Computed values

C2H6Cl5TaSe in Cmc21; r2SCAN+D3(BJ); average volume per atom 17.2 Å³ per atom
C28H16S2 in P21/c, No. 14, at 1.5 GPa; PET-OMAD-S+D3(BJ) (machine-learned potential); lowest q = 0 optical phonon frequency ν_opt (minus sign if imaginary) 29.41 cm⁻¹